First-principles data

[GGA-PBEsol] Mg3ZnSe4 in R-3m: elastic constant C13 = 39.73 GPa, elastic constant C33 = 127.8 GPa, elastic constant C44 = 40.67 GPa, Poisson's ratio (Hill average) = 0.252, longitudinal speed of sound in a polycrystal = 5.095 km/s, transverse speed of sound in a polycrystal = 2.934 km/s
[HSE06+D3(BJ)] Ca3Sb2S4Te2 in R-3m, rhombohedral: elastic constant C13 = 32.41 GPa, elastic constant C33 = 73.66 GPa, elastic constant C44 = 39.20 GPa, Poisson's ratio (Hill average) = 0.230